gas-phase dissociation GaMe(SH) → GaMe + SH
functional: PBE0-D3(BJ)//ωB97X-D3(BJ)
remark: not checked against measurements
0 K bond dissociation energy: 2.14 eV

gas-phase dissociation HfCl(NMe2) → HfCl + NMe2
functional: ωB97M-V//ωB97X-D3(BJ)
remark: not checked against measurements; the spin-orbit correction may lower a closed shell slightly too much
0 K bond dissociation energy: 4.03 eV